NiSiZr (P4/nmm) by MACE-MPA-0 (machine-learned potential) => elastic constant C<sub>44</sub> 93.37 GPa, ν<sub>VRH</sub> 0.263, isotropic aggregate V<sub>P</sub> 6.761 km/s, aggregate shear-wave velocity V<sub>S</sub> 3.833 km/s, elastic Debye temperature θ<sub>D</sub> 510.8 K
Ti<sub>2</sub>W<sub>3</sub> (R-3m), +3% (0001) biaxial strain by SG4 => D(E) averaged from about 0.2 eV below to about 0.2 eV above E<sub>F</sub> 1.189 states/eV per atom, energy difference ΔE with respect to the unstrained lattice 28.59 meV atom⁻¹, average in-plane stress (tensile positive) 9.432 GPa
N<sub>4</sub>YZr<sub>3</sub> (Pm-3m) by WC => theoretical VBM–CBM gap 0.00 eV
delafossite silver gallium oxide (R-3m), [11-20]–[0001] shear strain: +4.5% by PET-OMAD-S+D3(BJ) (machine-learned potential) => energy difference ΔE with respect to the unstrained lattice 0.834 meV atom⁻¹, shear component of the stress tensor 0.564 GPa
AgHg2InS4 (Cm) by GAM => cell volume per atom 27.4 Å³ per atom
BaBiCaGe (Pmmm) by HSE06 hybrid DFT => theoretical VBM–CBM gap 0.00 eV
Ta3Sb2 (R-3m) by OFR2 => cell volume per atom 20.9 Å³ per atom
ordered InP<sub>0.4</sub>Sb<sub>0.6</sub> (R3m) by DFT-LDA (remark: doubtful: it includes the strain energy of another functional's geometry) => formation enthalpy -0.09 eV atom⁻¹